Computed values

formula & system & method & net spin moment (charge +3) [μB] & net spin moment (charge +2) [μB] & net spin moment (charge 0) [μB] & net spin moment (charge -2) [μB] \\
\hline
cubic O$_3$Y$_2$ & complex formed by a germanium-on-yttrium substitution and a silicon-on-yttrium substitution & HSE06 & 1 & 0 & 0 & 0 \\